Calculated properties

- ScCoC (space group P4₂/mmc), alternating spin-up and spin-down (110) planes: r2SCAN density of states within about 0.4 eV of the Fermi level 0.429 states/eV per atom
- SnSi₂ (space group Pmna): LAK density of states within about 0.4 eV of the Fermi level 0.089 states/eV per atom
- CrMo2O8 (space group P-3m1): r2SCAN+rVV10 density of states within about 0.4 eV of the Fermi level 0.298 states/eV per atom, spin polarisation near the Fermi level 99.65 %, largest spin moment on one atom 2.021 μB
- Ta2MoSi5C8 (space group R3m): PBEsol density of states within about 0.4 eV of the Fermi level 0.338 states/eV per atom
- NbCu2CoAl2 (space group Pmma): r2SCAN density of states within about 0.4 eV of the Fermi level 0.539 states/eV per atom
- Ti₂SiCrC₄ (space group P3m1), at the lattice parameters of Ti₂SiMoC₄: OFR2 density of states within about 0.4 eV of the Fermi level 0.236 states/eV per atom, spin polarisation near the Fermi level 57.42 %, largest spin moment on one atom 2.129 μB
- FePtNi14 (space group Amm2), -2.25% biaxial strain in the (100) plane, other dimensions held: PBEsol density of states within about 0.4 eV of the Fermi level 1.404 states/eV per atom, spin polarisation near the Fermi level -55.88 %, largest spin moment on one atom 2.646 μB, energy relative to the unstrained cell 19.99 meV/atom, mean in-plane stress, positive in tension -14.23 GPa
- Co₇AgCuSn₃ (space group Imm2): HISS density of states within about 0.4 eV of the Fermi level 0.235 states/eV per atom, spin polarisation near the Fermi level -23.03 %, largest spin moment on one atom 2.066 μB
- NiRhF₆ (space group P3̄1c): PBEsol density of states within about 0.4 eV of the Fermi level 0.752 states/eV per atom, spin polarisation near the Fermi level -42.55 %, largest spin moment on one atom 1.714 μB
- TaMo₃Se₃Te₅ (space group P3m1): LDA+SOC density of states within about 0.4 eV of the Fermi level 0.273 states/eV per atom
- Ca₄Au₂O (space group P2₁/m): vdW-DF-C09 density of states within about 0.4 eV of the Fermi level 0.435 states/eV per atom
- W₂V₂S₅Te₃ (space group Pm), -0.75% biaxial strain parallel to (100): OFR2 density of states within about 0.4 eV of the Fermi level 0.537 states/eV per atom
- In₅BN₅P (space group Cm): r2SCAN density of states within about 0.4 eV of the Fermi level 0.036 states/eV per atom
- Ta₃W₂Mo (space group Cmmm), +1% biaxial strain parallel to (100): PBEsol density of states within about 0.4 eV of the Fermi level 0.740 states/eV per atom, mean in-plane stress, positive in tension 3.062 GPa
- Hf₂ZrPd₄Ge₂Si₂ (space group Immm): TM density of states within about 0.4 eV of the Fermi level 0.330 states/eV per atom
- Mg6FeCoC8 (space group P-1): BEEF-vdW density of states within about 0.4 eV of the Fermi level 0.215 states/eV per atom, spin polarisation near the Fermi level -6.05 %, largest spin moment on one atom 1.126 μB